Simulation summary

the gas-phase reaction CH3CH(CH3)NCHCHNH → CH3CHCH3 + NHCHCHN was studied in a collision-limit estimate on ωB97M-V//PBE0-D3(BJ) with Lindemann falloff (remark: not checked against measurements), where its upper-limit log10 k (k in s⁻¹) at 300 °C with 100 Pa of N2 as bath gas equals -8.8.

Within a collision-limit estimate on PBE0-D3(BJ) with Lindemann falloff, the gas-phase reaction RhH(CO)4 → RhH(CO)3 + CO (remark: not checked against measurements) is found to have an upper-limit log10 k (k in s⁻¹) at 300 °C with 100 Pa of N2 as bath gas of 5.9.

the gas-phase reaction Al(N(CH3)2)2Cl → Al(N(CH3)2)2 + Cl was studied in a collision-limit estimate on PBE0-D3(BJ) with Lindemann falloff (remark: not checked against measurements), where its upper-limit log10 k (k in s⁻¹) at 300 °C with 100 Pa of N2 as bath gas equals -28.2.

the gas-phase reaction Ir(cod)Cp → Ir(cod) + Cp (cod: 1,5-cyclooctadiene) was studied in a collision-limit estimate on r²SCAN-D4//PBE0-D3(BJ) with Lindemann falloff (remark: not checked against measurements), where its upper-limit log10 k (k in s⁻¹) at 300 °C with 100 Pa of N2 as bath gas equals -20.3.

Within a collision-limit estimate on ωB97M-V//PBE0-D3(BJ) with Lindemann falloff, the gas-phase reaction Ir(MeCp)(cod) → Ir(cyclo[CH2CH2CHCHCH2CHCHCH])(MeCp) + H (cod: 1,5-cyclooctadiene) (remark: not checked against measurements) is found to have an upper-limit log10 k (k in s⁻¹) at 300 °C with 100 Pa of N2 as bath gas of -17.9.

Within a collision-limit estimate on r²SCAN-D4//PBE0-D3(BJ) with Lindemann falloff, the gas-phase reaction Al(EtCp)I2 → Al(EtCp)I + I (remark: not checked against measurements) is found to have an upper-limit log10 k (k in s⁻¹) at 300 °C with 100 Pa of N2 as bath gas of -10.4.

Within a collision-limit estimate on r²SCAN-D4//PBE0-D3(BJ) with Lindemann falloff, the gas-phase reaction SiCl3N(C(CH3)(NCH(CH3)2))(CH(CH3)2) → SiCl3N(C(CH3)(NCHCH3))(CH(CH3)2) + CH3 (remark: not checked against measurements) is found to have an upper-limit log10 k (k in s⁻¹) at 300 °C with 100 Pa of N2 as bath gas of -5.4.

Within a collision-limit estimate on ωB97M-V//PBE0-D3(BJ) with Lindemann falloff, the gas-phase reaction CH3C(CH3)NCCH → CH3CNCCH + CH3 (remark: not checked against measurements) is found to have an upper-limit log10 k (k in s⁻¹) at 300 °C with 100 Pa of N2 as bath gas of -17.0.

the gas-phase reaction cyclo[CH2CH2CH2CHCH] → cyclo[CH2CH2CHCHCH] + H was studied in a collision-limit estimate on r²SCAN-D4//PBE0-D3(BJ) with Lindemann falloff (remark: not checked against measurements), where its upper-limit log10 k (k in s⁻¹) at 300 °C with 100 Pa of N2 as bath gas equals -12.5.

Within a collision-limit estimate on r²SCAN-D4//PBE0-D3(BJ) with Lindemann falloff, the gas-phase reaction SiCl3N(CH3)2 → SiCl3N(CH2)(CH3) + H (remark: not checked against measurements) is found to have an upper-limit log10 k (k in s⁻¹) at 300 °C with 100 Pa of N2 as bath gas of -16.2.

Within a collision-limit estimate on ωB97M(2)//PBE0-D3(BJ) with Lindemann falloff, the gas-phase reaction Cu(hfac)(vtms) → Cu(vtms) + hfac (hfac: hexafluoroacetylacetonate, vtms: vinyltrimethylsilane, SiC5H12) (remark: not checked against measurements) is found to have an upper-limit log10 k (k in s⁻¹) at 300 °C with 100 Pa of N2 as bath gas of -25.5.

the gas-phase reaction Al(CH3)2Br → Al(CH3)Br + CH3 was studied in a collision-limit estimate on r²SCAN-D4//PBE0-D3(BJ) with Lindemann falloff (remark: not checked against measurements), where its upper-limit log10 k (k in s⁻¹) at 300 °C with 100 Pa of N2 as bath gas equals -11.0.

Within a collision-limit estimate on ωB97M-V//PBE0-D3(BJ) with Lindemann falloff, the gas-phase reaction cyclo[CH(SiCl3)CHCHCHCH] → cyclo[C(SiCl3)CHCHCHCH] + H (remark: not checked against measurements) is found to have an upper-limit log10 k (k in s⁻¹) at 300 °C with 100 Pa of N2 as bath gas of -14.2.

the gas-phase reaction Ti(N(CH3)2)4 → Ti(N(CH3)2)3 + N(CH3)2 was studied in a collision-limit estimate on ωB97M-V//PBE0-D3(BJ) with Lindemann falloff (remark: not checked against measurements; unsure, as CCSD(T) disagrees), where its upper-limit log10 k (k in s⁻¹) at 300 °C with 100 Pa of N2 as bath gas equals -9.1.

the gas-phase reaction Ni(CO)4 → Ni(CO)3 + CO was studied in a collision-limit estimate on CCSD(T)//PBE0-D3(BJ) with Lindemann falloff (remark: not checked against measurements; the program warned about an electronic state), where its upper-limit log10 k (k in s⁻¹) at 300 °C with 100 Pa of N2 as bath gas equals 4.2.

Within a collision-limit estimate on r²SCAN-D4//PBE0-D3(BJ) with Lindemann falloff, the gas-phase reaction Ni(tmeda)Cl2 → NiCl2 + tmeda (tmeda: tetramethylethylenediamine) (remark: not checked against measurements) is found to have an upper-limit log10 k (k in s⁻¹) at 300 °C with 100 Pa of N2 as bath gas of -1.4.